Task: estimate the r2SCAN+rVV10 result for a Si dangling bond (backed by three C) near the interface of SiO2 on the polar faces of 4H-SiC (0.8 Å into the 4H-SiC from interface 1, the Si face, (0001), of 4H-SiC against SiO2, total charge 0, reaction: Si-H + H′2 → Si-H′ + HH′) (remark: one path at one site in one model; an end point may not be fully relaxed; the products have a lower arrangement; the same calculation in HSE06 missed its lab check).
Answer: energy of the final state relative to the neutral passivated site alone and H2 in the gas 0.02 eV

Q: What does HSE06 hybrid DFT give for Ge dangling bond with two Ge and one O back bonds near the Ge(001)/HfO2 interface (0.4 Å into the Ge from interface 2, the lower (001) face of Ge against HfO2, total charge 0, reaction: Ge-H + H′2 → Ge-H′ + HH′) (remark: one path at one site in one model; an end point may not be fully relaxed; not checked against measurements)?
A: The energy of the final state relative to the neutral passivated site alone and H2 in the gas is 0.63 eV.